Calculated properties

* hydroxylated α-cristobalite SiO2(101) (single silanols, 4.9 OH/nm²), C atom (bonded to 2 H, O and C; one of 5 alike) of intact adsorbed Nb(OEt)5, surface concentration Γ = 0.61 nm⁻²: r2SCAN on r2SCAN+rVV10 geometries ground-state partial charge on C from Bader analysis 0.59 e, Bader atomic charge q(C) in the core-hole final state, hole charge counted -0.54 e, screening electrons gained by the adsorbate with the core hole (Bader count, which overstates charge transfer) 0.06, range (max − min) of C 1s shifts over like atoms in the initial-state approximation 0.38 eV